monolayer Ga2Se3 in the α-In2Se3 structure, relaxed from a polar start, fourfold metal below and sixfold above | HSE06 on r²SCAN+rVV10 geometries (remark: not checked against measurements) | out-of-plane 2D polarization (positive upward): -11.77 pC/m | electrostatic potential step (vacuum above minus below): -1.329 V